Sr2ZnZrS5 (Cmc2_1)
functional: r2SCAN
vibrational free energy at 50 K: 34 meV atom⁻¹
vibrational free energy at 100 K: 30 meV atom⁻¹
vibrational free energy at 200 K: 12 meV atom⁻¹
vibrational free energy at 298 K: -17 meV atom⁻¹
vibrational free energy at 600 K: -146 meV atom⁻¹
vibrational free energy at 1000 K: -378 meV atom⁻¹

NiAu2GeO4 (P2/m)
functional: r2SCAN+U
vibrational free energy at 50 K: 61 meV atom⁻¹
vibrational free energy at 100 K: 59 meV atom⁻¹
vibrational free energy at 200 K: 48 meV atom⁻¹
vibrational free energy at 298 K: 29 meV atom⁻¹
vibrational free energy at 600 K: -67 meV atom⁻¹
vibrational free energy at 1000 K: -249 meV atom⁻¹

InBi (P4/nmm)
functional: r2SCAN+rVV10
vibrational free energy at 50 K: 11 meV atom⁻¹
vibrational free energy at 100 K: 0.0 meV atom⁻¹
vibrational free energy at 200 K: -38 meV atom⁻¹
vibrational free energy at 298 K: -89 meV atom⁻¹
vibrational free energy at 600 K: -287 meV atom⁻¹
vibrational free energy at 1000 K: -611 meV atom⁻¹

Ca3BiP (Pnma)
functional: r2SCAN+rVV10
vibrational free energy at 50 K: 28 meV atom⁻¹
vibrational free energy at 100 K: 22 meV atom⁻¹
vibrational free energy at 200 K: -1 meV atom⁻¹
vibrational free energy at 298 K: -35 meV atom⁻¹
vibrational free energy at 600 K: -182 meV atom⁻¹
vibrational free energy at 1000 K: -436 meV atom⁻¹

GaCrWO6 (P4_2nm)
functional: r2SCAN+U
vibrational free energy at 50 K: 75 meV atom⁻¹
vibrational free energy at 100 K: 74 meV atom⁻¹
vibrational free energy at 200 K: 67 meV atom⁻¹
vibrational free energy at 298 K: 54 meV atom⁻¹
vibrational free energy at 600 K: -21 meV atom⁻¹
vibrational free energy at 1000 K: -176 meV atom⁻¹

Ba2AuP (Fm-3m)
functional: r2SCAN+rVV10
vibrational free energy at 50 K: 15 meV atom⁻¹
vibrational free energy at 100 K: 6 meV atom⁻¹
vibrational free energy at 200 K: -28 meV atom⁻¹
vibrational free energy at 298 K: -73 meV atom⁻¹
vibrational free energy at 600 K: -257 meV atom⁻¹
vibrational free energy at 1000 K: -560 meV atom⁻¹

NdNi2Al3 (P6/mmm)
functional: r2SCAN
vibrational free energy at 50 K: 38 meV atom⁻¹
vibrational free energy at 100 K: 35 meV atom⁻¹
vibrational free energy at 200 K: 19 meV atom⁻¹
vibrational free energy at 298 K: -6 meV atom⁻¹
vibrational free energy at 600 K: -127 meV atom⁻¹
vibrational free energy at 1000 K: -345 meV atom⁻¹

Cs3Ir2H9 (P6_3/mmc)
functional: r2SCAN
vibrational free energy at 50 K: 137 meV atom⁻¹
vibrational free energy at 100 K: 132 meV atom⁻¹
vibrational free energy at 200 K: 117 meV atom⁻¹
vibrational free energy at 298 K: 97 meV atom⁻¹
vibrational free energy at 600 K: 10 meV atom⁻¹
vibrational free energy at 1000 K: -150 meV atom⁻¹

YCrTeO6 (P-31c)
functional: r2SCAN+U
vibrational free energy at 50 K: 74 meV atom⁻¹
vibrational free energy at 100 K: 73 meV atom⁻¹
vibrational free energy at 200 K: 66 meV atom⁻¹
vibrational free energy at 298 K: 52 meV atom⁻¹
vibrational free energy at 600 K: -24 meV atom⁻¹
vibrational free energy at 1000 K: -180 meV atom⁻¹

Ca4NF5 (Immm)
functional: r2SCAN
vibrational free energy at 50 K: 48 meV atom⁻¹
vibrational free energy at 100 K: 46 meV atom⁻¹
vibrational free energy at 200 K: 36 meV atom⁻¹
vibrational free energy at 298 K: 16 meV atom⁻¹
vibrational free energy at 600 K: -85 meV atom⁻¹
vibrational free energy at 1000 K: -277 meV atom⁻¹

Ga4TiO8 (C2/m)
functional: r2SCAN
vibrational free energy at 50 K: 73 meV atom⁻¹
vibrational free energy at 100 K: 72 meV atom⁻¹
vibrational free energy at 200 K: 65 meV atom⁻¹
vibrational free energy at 298 K: 51 meV atom⁻¹
vibrational free energy at 600 K: -27 meV atom⁻¹
vibrational free energy at 1000 K: -185 meV atom⁻¹

LaAsTe (Pnma)
functional: r2SCAN+rVV10
vibrational free energy at 50 K: 21 meV atom⁻¹
vibrational free energy at 100 K: 15 meV atom⁻¹
vibrational free energy at 200 K: -10 meV atom⁻¹
vibrational free energy at 298 K: -47 meV atom⁻¹
vibrational free energy at 600 K: -205 meV atom⁻¹
vibrational free energy at 1000 K: -474 meV atom⁻¹

Sr2FeCrAsO3 (P4/nmm)
functional: r2SCAN
vibrational free energy at 50 K: 49 meV atom⁻¹
vibrational free energy at 100 K: 46 meV atom⁻¹
vibrational free energy at 200 K: 34 meV atom⁻¹
vibrational free energy at 298 K: 12 meV atom⁻¹
vibrational free energy at 600 K: -95 meV atom⁻¹
vibrational free energy at 1000 K: -295 meV atom⁻¹

Ti4SiN3 (P6_3/mmc)
functional: r2SCAN
vibrational free energy at 50 K: 68 meV atom⁻¹
vibrational free energy at 100 K: 67 meV atom⁻¹
vibrational free energy at 200 K: 61 meV atom⁻¹
vibrational free energy at 298 K: 47 meV atom⁻¹
vibrational free energy at 600 K: -31 meV atom⁻¹
vibrational free energy at 1000 K: -190 meV atom⁻¹

SrRhF6 (P-1)
functional: r2SCAN
vibrational free energy at 50 K: 52 meV atom⁻¹
vibrational free energy at 100 K: 50 meV atom⁻¹
vibrational free energy at 200 K: 37 meV atom⁻¹
vibrational free energy at 298 K: 15 meV atom⁻¹
vibrational free energy at 600 K: -92 meV atom⁻¹
vibrational free energy at 1000 K: -289 meV atom⁻¹

trigonal potassium germanium fluoride
functional: r2SCAN
vibrational free energy at 50 K: 50 meV atom⁻¹
vibrational free energy at 100 K: 47 meV atom⁻¹
vibrational free energy at 200 K: 32 meV atom⁻¹
vibrational free energy at 298 K: 9 meV atom⁻¹
vibrational free energy at 600 K: -102 meV atom⁻¹
vibrational free energy at 1000 K: -307 meV atom⁻¹

Ag2MnSnTe4 (I-42m)
functional: r2SCAN+rVV10
vibrational free energy at 50 K: 18 meV atom⁻¹
vibrational free energy at 100 K: 9 meV atom⁻¹
vibrational free energy at 200 K: -23 meV atom⁻¹
vibrational free energy at 298 K: -66 meV atom⁻¹
vibrational free energy at 600 K: -243 meV atom⁻¹
vibrational free energy at 1000 K: -537 meV atom⁻¹

Tl2ZrS3 (P2_1/m)
functional: r2SCAN+rVV10
vibrational free energy at 50 K: 26 meV atom⁻¹
vibrational free energy at 100 K: 19 meV atom⁻¹
vibrational free energy at 200 K: -7 meV atom⁻¹
vibrational free energy at 298 K: -45 meV atom⁻¹
vibrational free energy at 600 K: -202 meV atom⁻¹
vibrational free energy at 1000 K: -469 meV atom⁻¹

MnGaF5·2H2O (Imma)
functional: r2SCAN+U
vibrational free energy at 50 K: 134 meV atom⁻¹
vibrational free energy at 100 K: 132 meV atom⁻¹
vibrational free energy at 200 K: 123 meV atom⁻¹
vibrational free energy at 298 K: 107 meV atom⁻¹
vibrational free energy at 600 K: 25 meV atom⁻¹
vibrational free energy at 1000 K: -132 meV atom⁻¹

LiNdSn (P6_3mc)
functional: r2SCAN
vibrational free energy at 50 K: 31 meV atom⁻¹
vibrational free energy at 100 K: 26 meV atom⁻¹
vibrational free energy at 200 K: 3 meV atom⁻¹
vibrational free energy at 298 K: -29 meV atom⁻¹
vibrational free energy at 600 K: -173 meV atom⁻¹
vibrational free energy at 1000 K: -421 meV atom⁻¹

Sc3P (Pnma)
functional: r2SCAN
vibrational free energy at 50 K: 38 meV atom⁻¹
vibrational free energy at 100 K: 35 meV atom⁻¹
vibrational free energy at 200 K: 21 meV atom⁻¹
vibrational free energy at 298 K: -3 meV atom⁻¹
vibrational free energy at 600 K: -120 meV atom⁻¹
vibrational free energy at 1000 K: -334 meV atom⁻¹

Cd2Br3F (C2/m)
functional: r2SCAN+rVV10
vibrational free energy at 50 K: 23 meV atom⁻¹
vibrational free energy at 100 K: 16 meV atom⁻¹
vibrational free energy at 200 K: -11 meV atom⁻¹
vibrational free energy at 298 K: -50 meV atom⁻¹
vibrational free energy at 600 K: -211 meV atom⁻¹
vibrational free energy at 1000 K: -485 meV atom⁻¹

Tl2TeS3 (Pnma)
functional: r2SCAN+rVV10
vibrational free energy at 50 K: 22 meV atom⁻¹
vibrational free energy at 100 K: 13 meV atom⁻¹
vibrational free energy at 200 K: -17 meV atom⁻¹
vibrational free energy at 298 K: -59 meV atom⁻¹
vibrational free energy at 600 K: -230 meV atom⁻¹
vibrational free energy at 1000 K: -517 meV atom⁻¹

Ba2AgTeO6 (I4/m)
functional: r2SCAN
vibrational free energy at 50 K: 52 meV atom⁻¹
vibrational free energy at 100 K: 49 meV atom⁻¹
vibrational free energy at 200 K: 35 meV atom⁻¹
vibrational free energy at 298 K: 12 meV atom⁻¹
vibrational free energy at 600 K: -96 meV atom⁻¹
vibrational free energy at 1000 K: -297 meV atom⁻¹